Simulation summary

Compound  Space group  Case  Functional  Remark  Result
the aqueous cleavage of the Si-N bond of SiF3-NH2 (a cluster model of silicon nitride) by acid hydrolysis with H3O⁺  -  3 further explicit waters, etchant at 1 mol/L, associative path  ωB97M-V/C-PCM//B3LYP-D4  this method missed its lab check; probably too high, as the hydronium must stay beside the bond  relative Gibbs energy of the post-reaction complex (25 °C, separated reactants as zero) -54.6 kJ mol⁻¹
amorphous InGaZnO4 quenched at 3 K/ps  -  Ga atom (bonded to 4 O; to 5 O without the defect; 3.81 Å from the defect) at an O vacancy holding one H (charge +1; as H on metal; the missing O was bonded to 2 In and 1 Ga; nearest metals Ga at 1.9 Å, In at 2.0 Å, In at 2.4 Å, Ga at 3.3 Å and Zn at 3.4 Å)  r²SCAN  such values missed their lab check; a learned potential made the glass  ⁷¹Ga quadrupolar coupling constant C_Q 18.7 MHz; asymmetry η_Q of the quadrupole coupling tensor 0.56
aqueous reaction H2O + H4O6Si4 (SMILES O1[SiH]2O[SiH]3O[SiH]1O[SiH](O2)O3) → H6O7Si4 (SMILES O[SiH]1O[SiH]2O[SiH](O)O[SiH](O1)O2)  -  undissociated solutes at 1 mol L⁻¹ in pure water, no explicit solvent molecules  r2SCAN-D4/SMD//B3LYP-D4  checked against only a few measurements  free energy of reaction ΔG_r (T = 25 °C) -60.0 kJ mol⁻¹
gas-phase dissociation IrCp(CO)(NCMe)⁻ (in loosely held pieces) → Ir(CO)(NCMe)⁻ + Cp  -  NCMe: acetonitrile  ωB97M-V//ωB97X-D3(BJ)  not checked against measurements; far from the other functionals; a ground state's spin is unsure  ΔE of dissociation at 0 K 3.44 eV
amorphous In-Ga-Zn oxide (In:Ga:Zn = 1:3:2)  -  Ga atom (neighbours O at 1.84, 1.84 and 1.84 Å; H at 1.64 Å; nearest metal Zn at 2.97 Å; 1.64 Å from the defect) at an O vacancy holding two H (charge 0; as two H on metals; the missing O was bonded to 2 In, 1 Ga and 1 Zn; nearest metals In at 1.6 Å, Ga at 1.8 Å, Zn at 2.7 Å, In at 3.3 Å and Ga at 3.8 Å)  r2SCAN ΔSCF  not checked against measurements; a learned potential made the glass; the structure isn't a minimum in HSE06; includes a lasting rearrangement of the glass  XPS chemical shift ΔE_b of the Ga 2p level relative to its mean in the defect-free film -0.11 eV
an intermediate of the gas-phase ligand exchange ZnCl2 + AlH(CH3)2 → ZnHCl + Al(CH3)2Cl  -  singlet, with both the old and the new bonds  ωB97M-V//ωB97X-D3(BJ)  not checked against measurements  H − H(separated reactants) at 298 K -130.4 kJ mol⁻¹
non-crystalline HfO2 with 6.7 surface OH groups per square nanometer  -  reaction Ru(tmm)(CO)3 → Ru(tmm)(CO)2* + CO (Ru(tmm)(CO)3 = tricarbonyl(trimethylenemethane)ruthenium) at a full inhibitor layer of acetic acid (bound by AcOH + OH* → C2H3O2* + H2O; 6.7 per nm²), 1.19 nm² supercell  r2SCAN+rVV10  not checked against measurements; a structure isn't fully relaxed; a surface atom is drawn up, over an unknown barrier; from a constrained structure, not a true saddle; one patch of a glass that a learned potential made; other bonds change too  TS energy relative to separated reactants 3.99 eV; activation energy from the adsorbed state 4.63 eV; shift of the transition-state energy by the inhibitor, inhibited less uninhibited surface, each at its best site 3.28 eV
gaseous Hf(NMe2)2⁻  -  doublet, anion of: bis(dimethylamido)hafnium  ωB97X-D3(BJ)  more diffuse functions might bind the anion more; the ion is at best metastable  Hirshfeld charge q(Hf) -0.18 e; Hirshfeld charge q(NMe2) of each dimethylamido ligand -0.41 e; unpaired spin population on hafnium from Hirshfeld analysis 0.96; Hirshfeld spin population ρ_s of each NMe₂ ligand 0.02
Ge(001)-2×1 with adsorbed H on all spectator sites  -  band of the symmetric Ge-H stretch of GeH3 bonded to Ge (one mode per cell) at the reacting site before the step GeH3* → GeH* + H2(g) (at the two atoms of one dimer (Ge-GeH3 and Ge-H)), cell area 2.6 nm²  rev-vdW-DF2  -  mean length of the bonds involved in the stretch 1.542 Å
α-cristobalite SiO2(101) with 4.9 single silanols per nm²  -  reaction O-AlMe(OiPr)* + NH3 → O-Al(NH2)(OiPr)* + CH4 (co-reactant's ligand exchange; following O-H* + AlMe2(OiPr) → O-AlMe(OiPr)* + CH4; the grafted Al is bonded to one O and one OH of the surface), 1.63 nm² cell  rev-vdW-DF2//r2SCAN+rVV10  r2SCAN+rVV10 missed its lab check on barriers  activation barrier relative to the adsorbed state 1.58 eV; transition state energy with respect to the isolated reactants 0.78 eV; E_a,rev (from adsorbed products) 1.59 eV
single-layer h-BN (no substrate) with Sb_B next to V_N  -  -  dielectric-dependent range-separated hybrid r2SCAN  such values missed their lab check  ε(+/0) − E_v 2.75 eV; CTL (+1/0) w.r.t. vacuum -5.10 eV; ε(0/-) − E_v 4.96 eV; CTL (0/-1) w.r.t. vacuum -2.88 eV
Be-alloyed rock-salt MgO containing 4 Be in place of Mg per 16 formula units  -  one quasi-random cell, (111) film clamped to the lattice of NbN, space group P1, pseudocubic axes a ≤ b ≤ c  GGA-PBEsol  the same calculation in PBEsol on the r2SCAN+rVV10 structure missed its lab check; the rock-salt cell is probably only metastable; the rock-salt cell is far from its ideal form; for one orientation of the dopants  optical dielectric constant along the a axis 3.02; optical dielectric constant along the b axis 3.05; optical permittivity ε_∞ along c 3.13
the aqueous cleavage of the Si-C bond of Si(CH3)2(OH)-CH3 (a cluster model of a low-k organosilicate) by OH⁻  -  3 further explicit waters, etchant at 1 mol/L, direct path with no adduct  ωB97M-V/SMD//B3LYP-D4  this method missed its lab check; B3LYP-D4 and ωB97M-V disagree, so the saddle may be misplaced  gas-phase electronic contribution to ΔG‡ at 25 °C 24.0 kJ mol⁻¹; contribution of implicit solvation to the free energy of activation at 25 °C 69.6 kJ mol⁻¹; ΔZPE‡ at 25 °C 4.0 kJ mol⁻¹; thermal enthalpy component of the free energy barrier at 25 °C 3.3 kJ mol⁻¹; entropic contribution (−TΔS‡) to the Gibbs free energy of activation at 25 °C 44.2 kJ mol⁻¹
GaN (gallium nitride)  -  point defect Ga(N), total magnetic moment 2 μB for q = +2 and 3 μB for q = +1  HSE  -  mass-weighted lattice relaxation ΔQ between the +2 and +1 charge states 2.97 amu^½ Å; largest shift in atomic position between the relaxed +2 and +1 charge states 0.30 Å
O-deficient site (V_O) with added H close to the a-HfO2/a-InGaZnO4 interface  -  1.0 angstroms inside the InGaZnO4 (amorphous) from interface 1  r²SCAN  one site in one model; a metastable level in HSE06; the glass itself may hold the carrier; the passivant doesn't stay bonded at the defect; includes a wider rearrangement of the stack; its depth differs with its charge; the same calculation in HSE06 missed its lab check  E(+2/+1) − E_V, with E_V of amorphous InGaZnO4 1.29 eV
the Si adatom on Rh-terminated Pnma Rh2Si(100)  -  ideal cut, lowest-energy termination  r²SCAN  not checked against measurements  ν_0 across [010] from the Vineyard formula 35 THz; magnitude of the imaginary frequency at the saddle point, across [010] 1.4 THz
gas-phase reaction Ti(OiPr)4 → Ti(OH)(OiPr)3 + propene  -  -  PBE0-D3(BJ)  -  absolute value of the TS imaginary frequency 1425 cm-1; breaking C-H bond length in the transition state 1.249 Å; breaking O-C bond length in the transition state 2.181 Å; forming O-H bond length in the transition state 1.455 Å
gaseous ZrHF⁻  -  doublet, anion of: fluorohydridozirconium  ωB97X-D3(BJ)  -  Zr–H interatomic distance 1.928 Å; Zr–F interatomic distance 1.950 Å; F–Zr–H angle 127 deg
amorphous In2O3  -  O atom (bonded to 4 In; 3.64 Å from the defect) at interstitial H (charge -1; as a hydroxyl; nearest metals In at 2.6 Å, In at 2.7 Å, In at 2.8 Å, In at 2.9 Å and In at 3.0 Å)  r²SCAN  such values missed their lab check; a learned potential made the glass; metals trap two of the electrons, and in HSE06 such forms are almost never as stable as charge +1; includes a lasting rearrangement of the glass  ¹⁷O quadrupole coupling C_Q (eQV_zz/h) -2.25 MHz; asymmetry η_Q of the quadrupole coupling tensor 0.44
bare Rh(111) slab  -  Co atom (bonded to 7 C, and to Rh of the surface) of intact adsorbed CoCp(CO)2, adsorption density 1.01 nm⁻²  RPBE ΔSCF on r2SCAN+rVV10 geometries  not checked against measurements; at best metastable, as a reacted form is lower; less sure for a transition metal in a compound  core-level Co 2p3/2 binding-energy shift (relative to Co bonded to 7 C in gaseous CoCp(CO)2, after adding the adsorbate-free surface's work function) -2.59 eV
Pt(MeCp)(CH3)2 adsorbed on Si-terminated PtSi(011) (axes b < a < c)  -  -  optB88-vdW//rev-vdW-DF2  the same calculation in rev-vdW-DF2 missed its lab check  formation energy relative to Pt(s), CH4(g) and H2(g) 6.39 eV
freestanding anatase (I41/amd) TiO2 (100) slab with 8 cation layers  -  2×1 cell, with 4 × (O replaced by 2 F) on each face per 72 Å² cell  one-shot HSE06 on r2SCAN+rVV10 orbitals and geometries  not checked against measurements  surface energy per unit area (mean of both faces, relative to the crystal and free HF and H2O at 0 K) -0.56 J m⁻²; reaction energy ΔE_r of the pristine film with HF, releasing H2O, per O replaced by 2 F (negative if favourable) -1.406 eV; ionisation energy change ΔIE from the bare film (bulk band-edge reference, two-face average) 2.30 eV
gaseous trifluoroacetic acid (CF3COOH)  -  F atom (bonded to C; one of 3 alike), isolated molecule  r2SCAN on r2SCAN+rVV10 geometries  -  ground-state Bader charge of F -0.65 e; net Bader charge of the core-ionized fluorine atom, core-hole charge included 0.09 e
monoclinic zirconia  -  point defect Ge(Zr), charge -1, spin 1/2, about C1 symmetry, nucleus: O with 3 Zr at 2.10 to 2.20 Å, 2.47 Å from the atom with the most spin  DD-PBE0 on HSE06 geometries  this charge is never the stable one  a_iso(¹⁷O) -32.9 MHz; b(¹⁷O) in A∥ = a + 2b -7.65 MHz; ¹⁷O nuclear quadrupole coupling e²Qq/h -0.74 MHz; Voronoi spin population of the atom 0.058 electrons
an isolated pair of neutral Rb and Mo atoms  -  lowest electronic state found, spin-unrestricted  scalar-relativistic r2SCAN  -  N↑ − N↓ at 1.4 Å separation 3; N↑ − N↓ at 1.5 Å separation 3; N↑ − N↓ at 1.6 Å separation 3; N↑ − N↓ at 1.8 Å separation 3; N↑ − N↓ at 2 Å separation 5; N↑ − N↓ at 2.2 Å separation 5
β-Si3N4  P63/m  C on N's site, on the 2c site with 3 Si neighbours at a mean 1.73 Å  DD-RSH-CAM  this method missed its lab check on levels  FWHM at room temperature of the luminescence from electron capture by a centre of charge 0 0.73 eV
gaseous VMe4  -  name: tetramethylvanadium  ωB97M-V without VV10//ωB97X-D3(BJ)  -  μ 0.00 D
the aqueous cleavage of the Hf-O bond of Hf(OH)3-OTi(OH)3 (a cluster model of doped or mixed HfO2) by water  -  3 further explicit waters, in pure water, hydrolysis  r2SCAN-D4/SMD//B3LYP-D4  this method missed its lab check; includes the metal's uptake of water; the metal may hold too few waters; forms with a further bridge, which can be much lower, were left out  Gibbs free energy of the reactant complex relative to the separated reactants at 25 °C -59.3 kJ mol⁻¹; free energy barrier to Hf–O bond breaking measured from the isolated reactants at 25 °C 8.0 kJ mol⁻¹; relative Gibbs energy of the post-reaction complex (25 °C, separated reactants as zero) -22.3 kJ mol⁻¹
gas-phase reaction Mg(NEt2)2 + NH3 → Mg(NH2)(NEt2) + HNEt2  -  -  transition-state theory on r2SCAN-D4//PBE0-D3(BJ)  not checked against measurements; the saddle lies below the separated products; the reactants first form a complex; the barrier from the reactants' complex may be much higher; at the collision or kT/h limit  decadic logarithm of the rate per molecule (s⁻¹) at T = 200 °C with 100 Pa of the co-reactant 7.0; decadic logarithm of the rate per molecule (s⁻¹) at T = 300 °C with 100 Pa of the co-reactant 6.9
amorphous In-Ga-Zn oxide (In:Ga:Zn = 1:2:1)  -  O atom (bonded to 1 In and 3 Ga at 1.87 to 2.16 Å), defect-free, quenched sample 1  LAK on r2SCAN geometries  such values missed their lab check; a learned potential made the glass  ¹⁷O quadrupole coupling C_Q (eQV_zz/h) 2.49 MHz
IrSi (iridium monosilicide)  #62  V_Ir-V_Si divacancy  RPBE + transition-state theory with r2SCAN vibrations  the same calculation in r2SCAN missed its lab check on diffusion in compounds; the perfect crystal would probably distort at 0 K; a lower path may exist; the crystal distorts easily, so it may depend on the cell  log10 D_d ∥ c (defect diffusivity in cm²/s, T = 300 °C) -17.0
wurtzite AlN with O on 12.5% of the anion sites and compensating vacancies on 4.17% of the cation sites  -  stress-free, Al46N42O6 cell  r²SCAN  -  ε_⊥(0) relative to c at fixed strain 7.37; κ_33 (static, fixed strain) 9.60